DFT results

| crystal | space group | system | theory | remark | result | measured |
|---|---|---|---|---|---|---|
| hexagonal Sc₂GeTe | P6₃/mmc, no. 194 | Sb_Ge defect, sublattice concentration 1/8 | r²SCAN | - | near-Fermi-level density of states (DOS, window half-width ≈ 0.4 eV) 0.261 states/eV per atom | - |
| rhombohedral MgTe (magnesium telluride) | R3̄m, no. 166 | free-standing 2D crystal, 3-layer | HSE06+D3 | - | cleaving energy 0.17 J m⁻² | - |
| orthorhombic Fe-Co-Pt-Ni compound Fe₄Co₄PtNi(0 1 0) slab | Amm2, no. 38 | 7.2-Å-thick slab | BLYP | - | work function φ 3.95 eV | - |
| rhombohedral Sc-Fe-Ga compound Sc₃Fe₈Ga | R3m, no. 160 | - | HSE12 | - | near-Fermi-level density of states (DOS, window half-width ≈ 0.4 eV) 0.357 states/eV per atom; spin polarization near the Fermi level -36.28 %; maximum spin magnetic moment on a single atom 3.157 μB | - |
| rhombohedral BeZn₃Se₃S | R3m, no. 160 | - | r²SCAN | - | formation enthalpy -0.89 eV per atom | - |
| monoclinic YMoN₃ (yttrium molybdenum nitride) | P2₁/m, no. 11 | - | r²SCAN | - | average electron effective mass 0.87 mₑ | - |
| Hf₃TiTe₈ (hafnium titanium telluride) | - | Se_Te defect (next to 3 Hf) in a sheet, sublattice concentration 1/24 | r²SCAN | - | lattice constant a 7.893 angstrom; vertical distance between the top and bottom atoms 3.531 angstrom; mean distance between the dopant and its 3 nearest neighbours 2.662 angstrom; change in the in-plane area per atom -0.541 % | - |
| In3Al4P4Sb3 | R3m | neutral Al vacancy (site 2 of 4), 42-atom cell, from the pure elements | PET-OMat-S (machine-learned potential) | - | defect formation energy 0.50 eV | - |
| monoclinic Au₂Cl₃F | C2, no. 5 | - | r²SCAN+D3(BJ) | doubtful: the cell and its end members may not have kept one structure | mixing energy relative to AuF₂ and AuCl₂ in the Cmce structure -28.29 meV per atom | - |
| CoAu3Al6 | P3m1 | - | PBEsol | - | near-Fermi-level density of states (DOS, window half-width ≈ 0.4 eV) 0.247 states/eV per atom | - |
| SrMg2Zn2 | I4/mmm | neutral Sr-on-Zn antisite, 25-atom cell | r²SCAN | - | mean radial displacement of the defect's first coordination shell (positive outward) 0.267 angstrom; largest host-atom relaxation distance 0.744 angstrom | - |
| monoclinic Mg₃Zn₄O₇ (magnesium zinc oxide) | C2/m, no. 12 | neutral Vac_Zn defect (site 1 of 2), 42 atoms per supercell | r²SCAN+D3(BJ)-ATM | - | theoretical widest DOS gap near the Fermi level E_F 3.098 eV; theoretical energy separation between the highest filled and lowest empty states 0.000 eV | - |
| monoclinic NbWS₃Se | Pm, no. 6 | free-standing 2D crystal, 2-layer | optB88-vdW | - | cleaving energy 0.54 J m⁻² | - |
| trigonal Sr₂CaO₃ (strontium calcium oxide) | P3̄m1, no. 164 | (101̄0) slab, 12.3-Å-thick slab | r²SCAN | - | electron affinity (EA) 1.76 eV | - |
| cubic Ta-Ru-Co-Ga compound TaRuCoGa | F4̄3m, no. 216 | neutral Ga_Ru defect, 32 atoms per supercell | r²SCAN | - | mean radial displacement of the defect's first coordination shell (positive outward) 0.032 angstrom; largest host-atom relaxation distance 0.033 angstrom | - |
| tetragonal MgAl₂S₄ (magnesium aluminum sulfide) | I4̄2m, no. 121 | - | HSE06 | - | Voigt–Reuss–Hill shear modulus 23.24 GPa; Hill Young's modulus E_H 59.65 GPa; C11 69.87 GPa; C12 52.49 GPa; C13 27.99 GPa; C33 63.48 GPa | - |
| UB12 | Fm-3m | (001) surface, 3.7 Å film | MS-PBEl | - | work function φ 4.92 eV | UB12 (Fm-3m): work function = 2.96 eV (298 K) |
| Fe2CoNi | Pmmm | - | HISS | - | near-Fermi-level density of states (DOS, window half-width ≈ 0.4 eV) 0.287 states/eV per atom; spin polarization near the Fermi level -32.35 %; maximum spin magnetic moment on a single atom 3.303 μB | - |
| SrCaSCl2 | P2/m | - | r²SCAN+D3(BJ) | - | density 2.784 g/cm³; mean nearest-neighbour distance 2.793 angstrom; lattice constant a 7.257 angstrom; unit-cell parameter b 4.170 angstrom; lattice parameter c 9.441 angstrom; cell angle beta (conventional cell) 105.7 deg | - |
| monoclinic Sc₄FeTe (scandium iron telluride) | C2/c, no. 15 | - | SevenNet-l3i5 (machine-learned potential) | without LO-TO splitting | ω_max(Γ) 265 1/cm | - |
| VCu3O6 | Cmc21 | - | PBEsol | - | θ_D from the mean sound velocity 354.5 K | - |
| Li2O | Pnma | Si substituting for Li (4-fold site), 1 in 32 | r²SCAN | - | substitution energy 4.18 eV | - |
| trigonal Ti-Nb-Mo compound TiNbMo | P3m1, no. 156 | Ta_Mo defect, sublattice concentration 1/9 | r²SCAN+rVV10 | - | near-Fermi-level density of states (DOS, window half-width ≈ 0.4 eV) 1.099 states/eV per atom | - |
| tetragonal Ti-Pt-Ni-Zn compound TiPtNiZn | I4̄m2, no. 119 | - | LDA | doubtful: the average over energy may be far from the value at the Fermi level itself, and can even change the other way | near-Fermi-level density of states (DOS, window half-width ≈ 0.2 eV) 0.664 states/eV per atom | - |